{"formula": "cubic At1 Tl1", "sg": "Fm-3m", "case": "(001) surface plane, 10.5-Å-thick slab", "xc": "HISS", "calculated electronic band gap [eV]": 2.69}
{"formula": "Ni2AgAl3", "sg": "P3m1", "case": "(11-20) surface, 6.9 Å film", "xc": "GGA-PBEsol", "calculated electronic band gap [eV]": 0.00}
{"formula": "monoclinic Ca1 F12 Sb2", "sg": "C2", "case": "two-dimensional structure, 2L", "xc": "HSEsol", "calculated electronic band gap [eV]": 7.28}
{"formula": "hexagonal In3 Sc1 Ti3", "sg": "P6_3/m", "case": "(10-11) surface plane, 7.8-Å-thick slab", "xc": "HSE", "calculated electronic band gap [eV]": 0.00}
{"formula": "monoclinic Ge1 Pb3 S8 Se2 Sn8 Te2", "sg": "Cm", "xc": "HSE", "calculated electronic band gap [eV]": 1.31}
{"formula": "In3GaAl4As8", "sg": "Pm", "xc": "LDA", "calculated electronic band gap [eV]": 0.40}
{"formula": "orthorhombic Au1 In5 Pd6", "sg": "Immm", "case": "(001) surface plane, 20.5-Å-thick slab", "xc": "r²SCAN", "calculated electronic band gap [eV]": 0.00}
{"formula": "tetragonal ordered Sc0.5Al0.5N", "sg": "P4/nmm", "case": "(101) surface plane, 11.5-Å-thick slab", "xc": "HSEsol", "calculated electronic band gap [eV]": 0.94}
{"formula": "monoclinic Pb4 Se2 Sn1 Te3", "sg": "Cm", "case": "(010) surface plane, 6.7-Å-thick slab", "xc": "HSEsol", "calculated electronic band gap [eV]": 0.95}
{"formula": "monoclinic Mo1 S2 Se2 Ta1", "sg": "P2/m", "case": "two-dimensional structure, 2L", "xc": "r²SCAN", "calculated electronic band gap [eV]": 0.00}
{"formula": "tetragonal Cr4 Fe1 Nb5", "sg": "P4/mmm", "case": "(101) surface plane, 12.0-Å-thick slab", "xc": "r²SCAN", "calculated electronic band gap [eV]": 0.00}
{"formula": "orthorhombic Ba1 O2 Zn1", "sg": "Pna2_1", "case": "(100) surface plane, 12.6-Å-thick slab", "xc": "HSE", "calculated electronic band gap [eV]": 2.96}
{"formula": "tetragonal Al1 Mg3 Sr4", "sg": "P4/mmm", "case": "(110) surface plane, 14.3-Å-thick slab", "xc": "r2SCAN+rVV10", "calculated electronic band gap [eV]": 0.00}
{"formula": "orthorhombic Co4 Ni1 Pd1", "sg": "Amm2", "case": "(110) surface plane, 4.3-Å-thick slab", "xc": "AM05", "calculated electronic band gap [eV]": 0.00}
{"formula": "monoclinic Fe5 O8", "sg": "C2/m", "case": "(110) surface plane, 4.8-Å-thick slab", "xc": "r2SCAN+rVV10", "remark": "doubtful: the gap is so narrow that the bands may be crossed or inverted", "calculated electronic band gap [eV]": 0.07}
{"formula": "orthorhombic Al1 Au2", "sg": "Cmc2_1", "case": "(010) surface plane, 17.7-Å-thick slab", "xc": "r²SCAN", "calculated electronic band gap [eV]": 0.00, "experiment": "bulk Al1 Au2 (phase not stated): band gap = 0 eV (metallic, no gap)"}
{"formula": "Ba2 Pt1", "case": "(11-20) thin film, thickness ≈ 9 Å, Cu substituted for the outermost Pt", "xc": "sX-LDA", "calculated electronic band gap [eV]": 0.00}
{"formula": "BaSr4Zn", "sg": "P4/mmm", "case": "(101) surface, 11.6 Å film", "xc": "HSE", "calculated electronic band gap [eV]": 0.00}
{"formula": "NaAuI3", "sg": "C2/m", "xc": "WC", "calculated electronic band gap [eV]": 0.42}
{"formula": "tetragonal In1 Rh2 Sn1", "sg": "I4/mmm", "case": "(100) surface plane, 8.7-Å-thick slab", "xc": "WC", "calculated electronic band gap [eV]": 0.00}
{"formula": "rhombohedral C4 Nb1 Ta2 V1", "sg": "R3m", "case": "(11-20) surface plane, 7.7-Å-thick slab", "xc": "GGA-PBEsol", "calculated electronic band gap [eV]": 0.00}
{"formula": "RbICl", "sg": "Cmcm", "xc": "r2SCAN-L", "calculated electronic band gap [eV]": 2.43}
{"formula": "monoclinic Ge3 Te4", "sg": "C2/m", "case": "(110) surface plane, 11.4-Å-thick slab", "xc": "HSE", "calculated electronic band gap [eV]": 0.00}
{"formula": "AlIn2Se3", "sg": "P1", "xc": "r2SCAN+rVV10", "calculated electronic band gap [eV]": 1.46}